First-principles data

crystal, space group, case, functional, remark, result
carbon, Fd-3m, "Ru_C defect, charge -1, spin 1/2, about C3v symmetry, nucleus: C with 4 C at 1.54 to 1.56 Å, 3.1 Å from the atom with the most spin, mean of 3 alike", r2SCAN on HSE06 geometries, -, net spin on the atom (in its Voronoi cell) 0.004 electrons
monoclinic hafnium oxide, -, "Nb_Hf–Sr_Hf complex, charge -2, spin 1/2, about C1 symmetry, nucleus: Hf with 7 O at 2.05 to 2.24 Å, 3.39 Å from the atom with the most spin", DD-PBE0 on HSE06 geometries, -, net spin on the atom (in its Voronoi cell) 0.005 electrons
alpha-quartz SiO2, P3221, "Hf on Si's site next to P on Si's site, charge 0, spin 1/2, about C1 symmetry, nucleus: P with 4 O at 1.58 to 1.73 Å, part of the defect and with the most spin", DD-PBE0 on HSE06 geometries, this charge is never the stable one, net spin on the atom (in its Voronoi cell) 0.561 electrons
diamond cubic Si, Fd-3m, "interstitial Co, charge 0, spin 1/2, about D3d symmetry, nucleus: Si with 1 Co at 2.33 Å and 4 Si at 2.33 to 2.43 Å, 2.33 Å from the atom with the most spin, mean of 6 alike", r2SCAN on HSE06 geometries, not HSE06's ground state, net spin on the atom (in its Voronoi cell) -0.018 electrons
wurtzite GaN, P63mc, "Al on Ga's site next to interstitial F, charge 0, spin 1/2, about Cs symmetry, nucleus: F with 1 Al at 1.72 Å, part of the defect, 2.1 Å from the atom with the most spin", HSE06, this charge is never the stable one, net spin on the atom (in its Voronoi cell) 0.077 electrons; net s spin on the atom (in its PAW sphere) 0.004 electrons; net p spin on the atom (in its PAW sphere) 0.067 electrons
A-type lanthanum oxide, -, "Hf_La–H_i complex, charge -1, spin 1/2, about Cs symmetry, nucleus: La with 7 O at 2.39 to 2.93 Å, with the most spin, mean of 2 alike", HSE06, "a lower, rearranged state exists; the cell is far too small for this state", net spin on the atom (in its Voronoi cell) 0.117 electrons; net s spin on the atom (in its PAW sphere) 0.001 electrons; net p spin on the atom (in its PAW sphere) 0.005 electrons; net d spin on the atom (in its PAW sphere) 0.045 electrons; net f spin on the atom (in its PAW sphere) 0.010 electrons
ordered Hf0.5Zr0.5O2, Pc, "Co_Hf defect, polar orthorhombic phase, Hf and Zr in alternate (001) planes, charge -2, spin 3/2, about C1 symmetry, nucleus: O with 1 Hf at 2.09 Å, 2 Zr at 2.11 to 2.19 Å and 1 Co at 2.26 Å, 2.26 Å from the atom with the most spin", r2SCAN on HSE06 geometries, -, net spin on the atom (in its Voronoi cell) 0.035 electrons
4H-silicon carbide, -, "complex of Ge incorporated on the Si sublattice and vanadium incorporated on the Si sublattice, 4H polytype, charge 0, spin 1/2, on the hexagonal site of Si and the quasi-cubic site of Si, about Cs symmetry, nucleus: C with 3 Si at 1.86 to 1.89 Å and 1 V at 1.95 Å, 1.95 Å from the atom with the most spin", r2SCAN on HSE06 geometries, -, net spin on the atom (in its Voronoi cell) -0.016 electrons
cubic yttrium oxide, Ia-3, "Ni_Y defect, charge -1, spin 1, on the Y site with 6 O at a mean 2.28 Å, about S6 symmetry, nucleus: Y with 6 O at 2.22 to 2.36 Å, 3.97 Å from the atom with the most spin, mean of 6 alike", DD-PBE0 on HSE06 geometries, -, net spin on the atom (in its Voronoi cell) 0.001 electrons
indium phosphide, -, "N_P–O_P complex, charge 0, spin 1/2, about Cs symmetry, nucleus: In with 4 P at 2.56 Å, 4.25 Å from the atom with the most spin, mean of 2 alike", r2SCAN on HSE06 geometries, -, net spin on the atom (in its Voronoi cell) 0.014 electrons
zinc-blende SiGe, F-43m, "interstitial F next to interstitial O, an ordered alloy, charge 0, spin 1/2, about Cs symmetry, nucleus: Ge with 3 Si at 2.38 to 2.40 Å and 1 O at 2.61 Å, with the most spin", PBEsol on HSE06 geometries, this charge is never the stable one; sensitive to the k-mesh, net spin on the atom (in its Voronoi cell) 0.214 electrons
germanium, -, "Sb_Ge–Va_Ge complex, at the measured lattice, charge 0, spin 1/2, about Cs symmetry, nucleus: Ge with 4 Ge at 2.45 to 2.47 Å, 4.09 Å from the atom with the most spin", DD-PBE0 on HSE06 geometries, -, net spin on the atom (in its Voronoi cell) 0.035 electrons
c-boron nitride, -, "Co_B defect, charge 0, spin 1, about Cs symmetry, nucleus: Co with 4 N at 1.77 to 1.79 Å, part of the defect and with the most spin", DD-PBE0 on HSE06 geometries, -, net spin on the atom (in its Voronoi cell) 1.611 electrons
baddeleyite (zirconia), -, "F_O–Y_Zr complex, charge -1, spin 1/2, on the O site with 3 Zr at a mean 2.09 Å, about C1 symmetry, nucleus: Zr with 7 O at 2.05 to 2.30 Å, 3.31 Å from the atom with the most spin", DD-PBE0 on HSE06 geometries, -, net spin on the atom (in its Voronoi cell) 0.064 electrons
zircon-type hafnium silicate, -, "F_O–Ti_Hf complex, charge 0, spin 1/2, about Cs symmetry, nucleus: Ti with 7 O at 2.01 to 2.33 Å, part of the defect and with the most spin", PBEsol on HSE06 geometries, -, net spin on the atom (in its Voronoi cell) 0.896 electrons
tetragonal rutile tin dioxide, -, "Al_Sn–Al_Sn complex, charge -1, spin 1/2, about Cs symmetry, nucleus: Sn with 6 O at 2.06 to 2.09 Å, 4.67 Å from the atom with the most spin", DD-PBE0 on HSE06 geometries, -, net spin on the atom (in its Voronoi cell) -0.001 electrons
zircon (ZrSiO4), -, "F_O defect, charge 0, spin 1/2, about Cs symmetry, nucleus: Zr with 7 O at 2.06 to 2.28 Å and 1 F at 2.28 Å, 3.91 Å from the atom with the most spin", PBEsol on HSE06 geometries, this charge is never the stable one, net spin on the atom (in its Voronoi cell) 0.045 electrons